When orthorhombic GaSc<sub>2</sub>Te [Cmcm, orthorhombic] is calculated with HSE06 (remark: without scattering by electrons; metallic, and in good metals electrons carry most of the heat; the lattice part leaves out scattering by electrons, so may be too high), the lattice thermal conductivity along a at 300 K by the Boltzmann equation in HSE06 is 9.14 W/(m K), the lattice thermal conductivity along b at 300 K by the Boltzmann equation in HSE06 is 2.97 W/(m K), the lattice thermal conductivity along c at 300 K by the Boltzmann equation in HSE06 is 9.81 W/(m K), the mean lattice thermal conductivity with one isotope of each element at 300 K by the Boltzmann equation in HSE06 is 7.47 W/(m K) and the lattice thermal conductivity in its best direction at 300 K by the Boltzmann equation in HSE06 is 9.81 W/(m K).
We ran strained cells' stresses (r2SCAN+rVV10) on Li2MgSiS4 [Pmn21] and found that its longitudinal modulus, as AMSET was given it is 72 GPa.
We ran r2SCAN+DMFT at 600 K with a fixed double counting on tetragonal AlCo<sub>4</sub>Fe<sub>3</sub> [P4/mmm, tetragonal] and found that its resistivity's change with a tenth of the assumed scattering rate is 7 %, its paramagnet's power factor at 600 K by DMFT is 0.7 μW/(cm K²) and its electrons' thermal conductivity at 600 K by DMFT is 11.4 W/(m K).
When Sc10Ge3Sb3 [P-62m] is calculated with the Boltzmann equation for a metal (on r2SCAN's electron-phonon coupling, with PBEsol's spin-orbit correction), the mean free path of electrons at 300 K in r2SCAN, with any correction for spin-orbit coupling is 3.9 nm, the phonon-limited resistivity at 300 K is 72.41 μΩ cm, the resistivity at 300 K of a square wire 8 nm wide in r2SCAN, with any correction for spin-orbit coupling is 97.7 μΩ cm, the Drude lifetime of the electrons at 300 K in r2SCAN, with any correction for spin-orbit coupling is 14.2 fs, the ratio of the highest to the lowest resistivity by direction in r2SCAN, with any correction for spin-orbit coupling is 1.11 and the phonon-limited resistivity at 300 K along the best direction in r2SCAN, with any correction for spin-orbit coupling is 67.70 μΩ cm.
We ran r2SCAN on monoclinic BiNa<sub>5</sub>O<sub>5</sub> [C2/m, monoclinic] and found that its theoretical band gap is 1.54 eV.
When monoclinic TaMgLaSrO<sub>6</sub> (001) [Pc, monoclinic] is calculated with r2SCAN+rVV10 (remark: may be polar), the surface energy is 1.72 J/m².
We ran r2SCAN with the coupling to phonons on Ho3Pd3Ga8 [Immm] and found that its Sommerfeld coefficient γ in r2SCAN is 14.94 mJ/(mol K²).
When ZnSc6S4 [Cmcm] is calculated with r2SCAN, the volume is 18.8 Å³ per atom.